Computed values

* FeLi$_{2}$P$_{2}$S$_{6}$ in P312, No. 149, Te$_{\mathrm{S}}$, doped with 5.56% tellurium: PBEsol net spin magnetisation per cell 12 μ_B, maximum site-projected spin moment 3.274 μ_B
* Ag$_{2}$Nb$_{4}$O$_{11}$ in R3c, No. 161, N$_{\mathrm{O}}$ (site 5 of 5), 1 of 22 replaced: PBEsol net spin magnetisation per cell 1 μ_B, maximum site-projected spin moment 0.265 μ_B
* poitevinite (CuH$_{2}$O$_{5}$S), N$_{\mathrm{O}}$ (site 2 of 5), doped with 10% nitrogen: r²SCAN+rVV10 net spin magnetisation per cell 1 μ_B, maximum site-projected spin moment 0.702 μ_B
* wurtzite carborundum, Fe$_{\mathrm{Si}}$, 1 of 18 replaced: PBE (remark: doubtful: the cell isn't fully relaxed) net spin magnetisation per cell 2.397 μ_B, maximum site-projected spin moment 2.105 μ_B
* F$_{3}$RbV in Pm-3m, No. 221, Sn$_{\mathrm{V}}$, 1 of 8 replaced: PBEsol net spin magnetisation per cell 3 μ_B, maximum site-projected spin moment 2.529 μ_B
* HfO$_{6}$SnZn$_{2}$ in R3, No. 146, neutral Vac$_{\mathrm{Hf}}$, supercell size: 40 atoms: r2SCAN net spin magnetisation per cell 4 μ_B, maximum site-projected spin moment 0.573 μ_B
* phenacite-type germanium(IV) nitride, neutral Vac$_{\mathrm{N}}$ (site 1 of 2), supercell size: 28 atoms: PBE (remark: doubtful) net spin magnetisation per cell 0.455 μ_B, maximum site-projected spin moment 0.035 μ_B
* Na$_{6}$Se$_{4}$Zn in P6$_{3}$mc, No. 186, P$_{\mathrm{Se}}$ (7-fold site), 1 of 16 replaced: r²SCAN+D3(BJ) net spin magnetisation per cell 1 μ_B, maximum site-projected spin moment 0.312 μ_B
* sodium rhenate(VII) in C2/c, No. 15, neutral H$_{\mathrm{i}}$, supercell size: 24 atoms: PBEsol (remark: doubtful: it relaxed to a cell whose proportions differ from the given one's by over 8%) net spin magnetisation per cell 1 μ_B, maximum site-projected spin moment 0.550 μ_B
* Hg$_{2}$S$_{2}$TeZn in Cm, No. 8, neutral Te$_{\mathrm{Zn}}$, supercell size: 30 atoms: LDA (remark: doubtful) net spin magnetisation per cell 0.248 μ_B, maximum site-projected spin moment 0.112 μ_B
* Hf3N4 in I41/amd, In substituting for Hf (4-fold site), 1 in 12: PBEsol (remark: doubtful: the moment doesn't fit the electron count, so bands are partly filled on this k-mesh) net spin magnetisation per cell 0.616 μ_B, maximum site-projected spin moment 0.031 μ_B
* Ge$_{3}$O$_{8}$Si in C2, No. 5, Al$_{\mathrm{Ge}}$ (site 2 of 2), 1 of 6 replaced: PBEsol+D3(BJ) net spin magnetisation per cell 1 μ_B, maximum site-projected spin moment 0.161 μ_B
* Ca$_{2}$F$_{6}$Sr in I4/mmm, No. 139, neutral Vac$_{\mathrm{F}}$ (10-fold site), supercell size: 36 atoms: PBE net spin magnetisation per cell 1 μ_B, maximum site-projected spin moment 0.027 μ_B
* GeN$_{6}$Si$_{2}$Zn$_{3}$ in P31m, No. 157, Al$_{\mathrm{Si}}$, 1 of 6 replaced: PBE+D3(BJ) (remark: doubtful) net spin magnetisation per cell 0.056 μ_B, maximum site-projected spin moment 0.011 μ_B
* CdIrO$_{6}$Sr$_{3}$ in R-3c, No. 167, Fe$_{\mathrm{Ir}}$, 1 of 4 replaced: r2SCAN net spin magnetisation per cell 4.997 μ_B, maximum site-projected spin moment 1.675 μ_B
* C$_{4}$Si$_{3}$Ti in P-4m2, No. 115, Sc$_{\mathrm{Ti}}$, 1 of 4 replaced: PBE (remark: doubtful) net spin magnetisation per cell 0.111 μ_B, maximum site-projected spin moment 0.018 μ_B
* CdMnTe$_{2}$ in Cm, No. 8, neutral Vac$_{\mathrm{Te}}$ (next to 1 Cd and 3 Mn), supercell size: 32 atoms: PBEsol net spin magnetisation per cell 0.000 μ_B, maximum site-projected spin moment 4.215 μ_B
* Mg4SnSiO8 in F-43m, neutral Mg vacancy, 28-atom cell: r2SCAN net spin magnetisation per cell 2 μ_B, maximum site-projected spin moment 0.455 μ_B
* Ga$_{2}$In$_{2}$SSe$_{3}$ in P3m1, No. 156, Br$_{\mathrm{S}}$, 1 of 4 replaced: revPBE+D3 (remark: doubtful: the moment doesn't fit the electron count, so bands are partly filled on this k-mesh) net spin magnetisation per cell 0.555 μ_B, maximum site-projected spin moment 0.031 μ_B
* AlGa$_{6}$InN$_{8}$ in P-42m, No. 111, neutral Vac$_{\mathrm{N}}$ (next to 3 Ga and 1 In), supercell size: 32 atoms: PBEsol (remark: doubtful: the moment doesn't fit the electron count, so bands are partly filled on this k-mesh) net spin magnetisation per cell 0.762 μ_B, maximum site-projected spin moment 0.096 μ_B
* K$_{4}$P$_{2}$Zn in R-3m, No. 166, Ga$_{\mathrm{Zn}}$, at a (0001) biaxial strain of +3% (ordered structure's axes), site fraction 1/4: PBE (remark: doubtful: the moment doesn't fit the electron count, so bands are partly filled on this k-mesh) net spin magnetisation per cell 0.736 μ_B, maximum site-projected spin moment 0.120 μ_B
* N$_{2}$Sr$_{2}$Zn in I4/mmm, No. 139, Ag$_{\mathrm{Zn}}$, 1 of 5 replaced: PBE (remark: doubtful) net spin magnetisation per cell 0.265 μ_B, maximum site-projected spin moment 0.094 μ_B
* nickel monoxide in R-3m, No. 166, neutral Vac$_{\mathrm{O}}$, supercell size: 28 atoms: AM05 net spin magnetisation per cell 0.000 μ_B, maximum site-projected spin moment 1.192 μ_B
* HfZrO4 in Pc, La substituting for Zr, 1 in 4: PBEsol net spin magnetisation per cell 0.999 μ_B, maximum site-projected spin moment 0.165 μ_B
* Sr2TiMoO6 in I4/m, Fe substituting for Ti, 1 in 4: PBE (remark: doubtful) net spin magnetisation per cell 1.864 μ_B
* BrClK$_{2}$ in R-3m, No. 166, neutral Vac$_{\mathrm{Br}}$, supercell size: 28 atoms: RPBE net spin magnetisation per cell 0.962 μ_B, maximum site-projected spin moment 0.129 μ_B
* zinc aluminate in I4$_{1}$/amd, No. 141, In$_{\mathrm{Zn}}$, 1 of 4 replaced: PBEsol (remark: doubtful) net spin magnetisation per cell 0.189 μ_B, maximum site-projected spin moment 0.048 μ_B
* Si2N2O in Cmc21, F substituting for O, 1 in 6: LDA net spin magnetisation per cell 0.926 μ_B, maximum site-projected spin moment 0.123 μ_B
* chromium(III) tantalate in Cmmm, No. 65, Nb$_{\mathrm{Ta}}$, 1 of 4 replaced: PW91 net spin magnetisation per cell 12 μ_B, maximum site-projected spin moment 2.775 μ_B
* zinc orthosilicate phase II, neutral Vac$_{\mathrm{Si}}$, supercell size: 28 atoms: PBEsol net spin magnetisation per cell 4 μ_B, maximum site-projected spin moment 0.663 μ_B
* SSeZn$_{2}$ in P-4m2, No. 115, Bi$_{\mathrm{Se}}$, -0.8% (001) epitaxial strain, dopant fraction 1/8: PBE+D3 (remark: doubtful: the moment doesn't fit the electron count, so bands are partly filled on this k-mesh) net spin magnetisation per cell 0.556 μ_B, maximum site-projected spin moment 0.103 μ_B
* CdH2O2, F substituting for O in a sheet, 1 in 14: LDA (remark: doubtful) net spin magnetisation per cell 0.482 μ_B, maximum site-projected spin moment 0.011 μ_B